Computed values

Q: What does DFT-r2SCAN give for a Si substitutional on C (Si_C) in Ta₂CN in P6̄m2, #187 (substituted fraction x = 1/8)?
A: The substitutional energy is 3.62 eV.

Task: estimate the DFT-HSE06 result for an Au substitutional on Mg (Au_Mg) in MgTiF₆ in Fm3̄m, #225 (substituted fraction x = 1/8) (remark: doubtful: it includes the strain energy of another functional's geometry).
Answer: substitutional energy 10.04 eV